Task: estimate the r2SCAN result for CoAg2Cu (Pmm2) (at 3 GPa).
Answer: net magnetic moment μ 0.47 μB per atom

Q: What does GFN1-xTB (tight binding) give for NbSSe (P63mc) (at 1 GPa)?
A: The DOS within ~0.2 eV of EF is 1.468 states/eV per atom.

Q: What does SevenNet-0 (machine-learned potential) give for Ge3N2P2 (#6) ((001) in-plane biaxial strain of +2%, no out-of-plane cell relaxation)?
A: The E_strain is 4.326 meV/atom and the average in-plane stress (σxx + σyy)/2 (tensile > 0) is 1.980 GPa.

Task: estimate the PBE result for cubic SrTiO3 (Pm-3m) (-4.5% biaxial strain in the (001) plane).
Answer: E_strain 64.13 meV/atom and average in-plane stress (σxx + σyy)/2 (tensile > 0) -20.22 GPa